{"formula": "amorphous-phase InGaZnO4", "case": "Ga atom (bonded to 4 O at 1.80 to 1.89 Å) (the higher in coupling of 2 such), pristine structure from quench run 7", "xc": "HSE06 on r2SCAN geometries", "remark": "such values missed their lab check; a learned potential made the glass; the sign means little, as η is near 1", "quadrupole interaction constant C_Q of the ⁷¹Ga nucleus [MHz]": 13.2}